According to r2SCAN, MoSi$_2$ (C11b), (112)[1$\bar{1}$0] symmetric tilt GB, Ag on Mo site (replacing Mo at the most compressed boundary site, coverage of one solute atom per 0.82 nm²) (remark: not checked against measurements) has a segregation energy from a substitutional site in bulk MoSi2 (negative if bound) of -0.68 eV.

According to r2SCAN+rVV10, a free-standing (101) slab of tetragonal (P42/nmc) ZrO$_2$ with 8 cation layers (hkl in the 3.6 × 3.6 × 5.2 Å cell setting, 4 H$_2$O/45 Å² adsorbed on each face) (remark: the same calculation in HSE06 missed its lab check; sensitive to the arrangement of H; the k-mesh can miss a band edge) has an ionisation energy (from the bulk band edge, mean of both faces) of 5.88 eV.

At the r2SCAN+rVV10//rev-vdW-DF2 level, the loss of one H atom from adsorbed HCOOH to the Mo(111) surface, leaving COOH* and H* (remark: the same calculation in rev-vdW-DF2 missed its lab check) shows an activation barrier from the adsorbed reactant of 0.37 eV and an energy of the transition state relative to the gas-phase reactant of -1.60 eV.

At the LDA on r2SCAN+rVV10 geometries level, (001)-oriented polar orthorhombic Hf$_{0.5}$Zr$_{0.5}$O$_2$ (space group Pca2_1) between short-circuited (110)-oriented molybdenum electrodes (8 cation planes thick, ordered alloy, bcc Mo strained to fit the film, abrupt single-domain model, polarization counted from cubic fluorite, with 1/2 O removed and 1/2 F added for each outermost cation at its top interface, polarized toward the top interface) (remark: not checked against measurements) shows an out-of-plane electric field in the film (negative if it opposes the polarization) of -0.8 MV/cm.

At the PBEsol ΔSCF on r2SCAN+rVV10 geometries level, a surface Co atom (bonded to 7 Si, and to Zr of the adsorbate; 0.6 Å below the adsorbate-free surface's top heavy atom; one of 3 alike) beside reacted ZrCl4 (split into Cl3Zr (on Co and Si) and Cl (on Co and Si)) on uncovered (111) face of CoSi$_2$ with a terminal silicon–cobalt–silicon trilayer (surface concentration Γ = 0.91 nm⁻²) (remark: its lab check passed, but had no case like this; its calibration, in a metal, may not carry over; other products may be lower) shows a core-level Co 2p3/2 binding energy (from the Fermi level, calibrated to one measured line) of 778.46 eV.

At the PBEsol level, P replacing W at the coincidence heterointerface of the tetragonal polymorph of WSi$_2$, (110) face, and the Ti-terminated (111) face of TiN (0.71 nm² of interface per solute atom, surface cell ratio 4:9, relative rotation 0.2°, residual TiN strain 1.2% / 0.4%) (remark: the same calculation in r2SCAN missed its lab check; an idealized interface, with no sites tried inside the TiN; the conductor would break within itself first) shows a Rice-Wang change in the work of separation per solute atom (negative if embrittling) (solute on the TiN fracture surface) of -2.41 eV.

According to optB88-vdW on rev-vdW-DF2 geometries, an ordered monolayer of the phosphonic acid C4H11O3P (R-PO(OH)2 → RPO3* + H2, R = butyl) on clean Cu(111) (packing density 4.55 molecules/nm², 1 per supercell) (remark: not checked against measurements) has a reaction energy per molecule (from the uncoated surface and the gas, negative if favourable) of -1.20 eV.

According to harmonic transition-state theory on r2SCAN+rVV10//rev-vdW-DF2, the loss of one H atom from adsorbed C$_2$H$_2$ to the Rh(111) surface, leaving CHC* and H*, at a CH$_3$C precoverage of 4.0 per nm² (cell cross-section 1.01 nm^2) (remark: the same calculation in rev-vdW-DF2 missed its lab check on clean surfaces' barriers; the slab's lower magnetic state isn't used) has a log10 of the forward rate constant in s⁻¹ (200 °C) of 5.0, a log10 of the forward rate constant in s⁻¹ (300 °C) of 6.6, a log10 of the forward rate constant in s⁻¹ (400 °C) of 7.7 and a log10 of the backward rate constant in s⁻¹ (300 °C, per site at unit coverages) of 6.9.

According to r2SCAN+rVV10, one He atom in SiOCN (amorphous, 11 at% H, model formula Si$_{40}$O$_{40}$N$_{18}$C$_{10}$H$_{14}$) (energetically preferred site in one glass model, centered 2.85 Å from the nearest atom of the unperturbed network, closest approach He–H at 2.84 Å) (remark: not checked against measurements; the glass is a bond-switching model) has a solution energy (from the free gas, negative if bound) of -0.04 eV and a zero-point correction to the solution energy of 0.01 eV.

According to HSE06 ΔSCF on r2SCAN+rVV10 geometries, a C atom (bonded to H, O and 2 C; one of 2 alike) of gaseous isopropoxodimethylaluminium dimer ([AlMe2(OiPr)]2) (free molecule) (remark: its lab check passed, but lacked some of these elements) has a core-level C 1s binding energy (from the vacuum level, calibrated to one measured line) of 292.48 eV and a core-level C 1s binding-energy shift (relative to C bonded to 4 H in gaseous CH4) of 1.63 eV.

According to PBEsol (partly with r2SCAN force constants) + T-matrix and Boltzmann transport, a La$_\text{Ga}$ center in β-gallium oxide (C2/m, monoclinic) (octahedral Ga position, charge q = 0, isotropic average) (remark: the same calculation in r2SCAN missed its lab check) has a threshold defect concentration (lowering the lattice thermal conductivity at 300 K by 10%) of 1.7e+19 cm⁻³ and a threshold defect concentration (lowering the lattice thermal conductivity at 300 K by 50%) of 2.8e+20 cm⁻³.

According to rev-vdW-DF2//r2SCAN+rVV10, CF3COOH adsorbed on bare TiN(100) surface (simulation cell cross-section 1.16 nm²) (remark: not checked against measurements) has a molecular adsorption energy (negative if bound) of -1.25 eV.